First-principles data

r2SCAN+rVV10 and r2SCAN predicts that the barium yttrium gallium sulfide Ba2YGaS5 (Cmc21) has a largest clamped film e31f of 0.36 C/m² and a largest harvesting figure of 1.3 GPa.